According to ωB97X-D3(BJ), the gas-phase silylation WCl5 + SiH4 → W(SiH3)Cl4 + HCl has a molar activation entropy from infinitely separated reactants along the doublet reaction path at 1 bar and 298 K of -141.4 J/(mol K) and a ZPE contribution to ΔH‡ relative to the separated reactants on the doublet surface of -0.2 kJ/mol.

At the transition-state theory on r²SCAN+rVV10 level, a single Co adatom on one layer of pseudomorphic Zn on Cu(111) (remark: not checked against measurements; the added element's arrangement is assumed; only a scale, as the barrier is under 3 kT) shows a per-path rate constant for hopping in the lowest-barrier direction at 25 °C of 4.8e+11 s⁻¹, a per-path rate constant for hopping in the lowest-barrier direction at 100 °C of 6.9e+11 s⁻¹, a per-path rate constant for hopping in the lowest-barrier direction at 250 °C of 1e+12 s⁻¹ and a per-path rate constant for hopping in the lowest-barrier direction at 400 °C of 1.3e+12 s⁻¹.

According to HSE06, the point defect Mg(In) in ZB indium phosphide (remark: not checked against measurements) has an upper limit of the stable charge-state range of 0.00 e and a lower end of the stable charge-state range of -1 e.

According to r²SCAN, an O atom (bonded to 3 In and 1 Zn; 3.08 Å from the defect) at an O vacancy (charge 0; the missing O was bonded to 4 In; nearest metals In at 2.2 Å, In at 2.2 Å, In at 2.4 Å, In at 2.4 Å and In at 3.1 Å) in amorphous In-Ga-Zn-O (In:Ga:Zn = 4:2:3) (remark: not checked against measurements; a learned potential made the glass; with the core hole its sign may differ) has an initial-state O 1s core-level binding energy shift relative to the O average in the defect-free film of 0.42 eV and an initial-state ΔBE(O 1s) vs. the same atom without the defect of 0.18 eV.

According to rev-vdW-DF2, the reaction MoO(acac)2(OH)* → MoO(acac)2* + OH* on Mo(321) (acac: acetylacetonate) (remark: this method missed its lab check) has a barrier height from the adsorbed reactant to the transition state of 0.25 eV.

At the r²SCAN level, cleavage along a (111) plane doped with Sc at Al sites in aluminum (space group Fm-3m) (scandium sheet concentration 3.63/nm², equivalent to 1 in every 4 primitive planar cells, neutral supercell, split at an interlayer distance of 2.30 Å) (remark: this method missed its lab check) shows a segregation energy per Sc atom from the bulk to the relaxed fracture surface (negative for an embrittler) of 0.06 eV and a relative shift of the relaxed separation work from the pure-crystal value of 1.9 %.

According to r²SCAN+rVV10, a free-standing (-111) slab of monoclinic (P21/c) ZrO2 with 3 cation layers (bare surfaces) (remark: not checked against measurements) has an avg. cation Bader charge, cation layer no. 1 from surface, avg. of both faces of 2.64 e and an avg. cation Bader charge, cation layer no. 2 from surface, avg. of both faces of 2.68 e.

According to PBEsol on HSE06 geometries, the point defect N(Si) in diamond cubic silicon (charge 0, spin 1/2, about C3v symmetry, nucleus: Si with 4 Si at 2.32 to 2.35 Å, 2.32 Å from the atom with the most spin, mean of 3 alike) has a spin density integrated over the atom's Voronoi cell of 0.027 electrons.

According to optB88-vdW//PBE0-D3(BJ), the gas-phase reaction SiFI3 → SiFI + I2 (remark: not checked against measurements) has a ΔrH(298 K) of 248.2 kJ/mol.

At the r²SCAN+rVV10 level, Ce-doped monoclinic ZrO2 (P21/c) with 6.25% of cation sites substituted (polar-phase (001) in-plane lattice, ε∥ = +1%, this phase in its lowest-energy epitaxial orientation, single quasirandom Zr30Ce2O64 supercell) shows a mean Bader net atomic charge on cerium of 2.41 e, a mean Bader net atomic charge on zirconium of 2.68 e and a mean Bader net atomic charge on oxygen of -1.33 e.

According to LAK + Boltzmann transport with a constant mean free path, Sr7Au3 (space group P63mc) (relaxed using the r2SCAN functional) (remark: the same calculation in r2SCAN missed its lab check) has a single-band carrier concentration at 295 K from the absolute value of the mean RH of 2.73 ×10²² cm⁻³ and a μ_Hall/ℓ (T = 295 K, MFP ℓ in nm) of 0.573 cm²/(V s).

According to transition-state theory on HSE06-D3(BJ)//r²SCAN+rVV10, the reaction O-H* + MoCl5 → O-MoCl4* + HCl at a full inhibitor layer of acetylacetone (enol) (bound by Hacac + OH* → C5H7O2* + H2O; 2.0 per nm²) on amorphous TiO2 surface with an OH density of 4.1 nm⁻² (in-plane cell area 1.46 nm², pressure of the gas 10 Pa) (remark: not checked against measurements; one patch of a glass that a learned potential made; with estimated vibrations) has a log10 of the net turnover frequency in s⁻¹ at 250 °C, neglecting competing reactions of 4.1, a log10 of the net turnover frequency in s⁻¹ at 400 °C, neglecting competing reactions of 4.0 and a log10 of the net turnover frequency in s⁻¹ at 550 °C, neglecting competing reactions of 3.6.

At the HSE06 level, Pt5SnP (space group P4/mmm) (relaxed using the r2SCAN functional) (remark: the lattice has imaginary phonons at 295 K in one or more functionals) shows a Fermi velocity averaged over the Fermi surface of 7.23 ×10⁵ m/s.

At the HSE06 on r²SCAN geometries level, an extra Ga atom in hydrogenated amorphous silicon nitride (SiN:H) with 20% H (charge +2, Fermi level at mid-gap, mean over cells' lowest sites) (remark: not checked against measurements; the glass is a bond-switching model; charge or spin leaves the guest in some cells; the guest binds to a flaw of the glass in some cells) shows an insertion energy relative to an isolated Ga atom of 0.36 eV.

According to rev-vdW-DF2//r²SCAN+rVV10, Ti(NMe2)4 adsorbed on AlN(0001), with NH2 on three in four of the top Al atoms and NH3 on the rest (coverage 1.00 per nm², intact) (remark: not checked against measurements; the slab has an unscreened polarization field) has an E_slab+ads − E_slab − E_ads,free of -0.62 eV.

At the PBE0-D3(BJ)/SMD//B3LYP-D4 level, the wet-etch step in which OH⁻(aq) breaks the Si-Si bond of Si(SiH3)(SnH3)(OH)-SiH3 (cluster model of SiGeSn) (associative attack at 1 molar etchant, with 3 more water molecules included explicitly) (remark: this method missed its lab check; in ωB97M-V/SMD it lies below a neighboring minimum, so is no barrier from that side) shows a free energy of the second transition state (Si–Si bond breaking) with respect to the isolated reactants at 25 °C of 25.7 kJ/mol.

According to r²SCAN+rVV10 with PBEsol's Born charges and ε∞, Al-doped SrTiO3 perovskite with 1 Al on Ti sites and 1 interstitial hydrogen per 8 f.u. (most stable configuration found, fully relaxed, P1 symmetry, pseudocubic a ≤ b ≤ c, clamped single-domain values at 0 K) (remark: this method missed its lab check; the cell is polar, so this may be a frozen ferroelectric's response; omits the quantum motion that keeps real SrTiO3 non-polar) has a relative permittivity εr in the c direction from the D–E chord between ±1 MV/cm of 154, a field-induced polarization at 1 MV/cm along c (stiffer field polarity) of 13.21 μC/cm², a dielectric energy density at 1 MV/cm along the stiffer of the ±c directions of 4.66 J/cm³, a field-induced polarization at 1 MV/cm along c (softer field polarity) of 13.93 μC/cm² and a U_stored (E = 1 MV/cm, E ∥ c, softer polarity) of 4.81 J/cm³.

According to scalar-relativistic Hartree-Fock, an isolated system of one neutral nitrogen atom and one neutral iodine atom (lowest state found, classical two-body scattering using the repulsive portion of V(R), COM collision energy) (remark: not checked against measurements) has a transport cross section at 100 eV of 3.22 Å², a transport cross section at 300 eV of 1.84 Å², a transport cross section at 1000 eV of 0.874 Å² and a transport cross section at 3000 eV of 0.386 Å².

At the r²SCAN+rVV10 level, the band of the O-H stretch of weakly hydrogen-bonded OH bonded to Si (the lower in wavenumber of 2 such; one mode per cell) at the reacting site before the step Hf-O-H* + ZrCl4 → Hf-O-ZrCl3* + HCl (earlier: HfCl4 binds at O-H and loses Cl as HCl, then H2O replaces the grafted group's Cl with OH, releasing HCl (three times)) on (101) surface of α-cristobalite SiO2 with 4.9 Q³ silanols/nm² (1.6 nm² supercell) (remark: such values missed their lab check in r2SCAN+rVV10; rough for a hydrogen-bonded group) shows a Morse estimate of the anharmonic vibrational wave number of 3484 cm-1.

According to scalar-relativistic r²SCAN, an isolated system of one neutral barium atom and one neutral lutetium atom (putative electronic ground state) has an excitation energy from the lowest to the next electron configuration found at 1.3 Å of 0.16 eV, an excitation energy from the lowest to the next electron configuration found at 1.4 Å of 0.16 eV, an excitation energy from the lowest to the next electron configuration found at 1.5 Å of 0.02 eV, an excitation energy from the lowest to the next electron configuration found at 1.6 Å of 0.23 eV, an excitation energy from the lowest to the next electron configuration found at 1.8 Å of 0.62 eV and an excitation energy from the lowest to the next electron configuration found at 2 Å of 0.31 eV.

At the ωB97M-V/SMD//B3LYP-D4 level, acidic Ge–O hydrolysis (cluster: GeCl(OH)2-OGeH3, model for: GeO2, etchant: aq. H3O⁺) (associative attack at 1 molar etchant, with 3 more water molecules included explicitly) (remark: this method missed its lab check) shows a G(product complex) − G(separated reactants) at 25 °C of 32.7 kJ/mol.

According to ωB97M-V//ωB97X-D3(BJ), Nb(NH2)4⁻(g) → Nb(NH2)3⁻(g) + NH2(g) (remark: not checked against measurements; a ground state's spin is unsure; the ion is at best metastable) has an energy change on dissociation at 0 K of 3.50 eV.

According to ωB97M-V/SMD//B3LYP-D4, HF + SiH(OH)2(NHSiH3) → SiH3(NH2) + SiHF(OH)2 (in water) (1 M in pure H2O, no dissociation, no explicit solvent waters) (remark: checked against only a few measurements; the continuum hydrates HF too weakly) has a ΔrG(25 °C) of -73.5 kJ/mol and a ΔE_elec of reaction of -65.8 kJ/mol.

According to GGA-PBEsol, a freestanding 0.79 nm thick membrane with (0001) surface orientation, made of cobalt (space group P63/mmc) (4-atomic-layer-thick film) (remark: this method missed its lab check on elements' work functions) has an electron work function of 5.07 eV.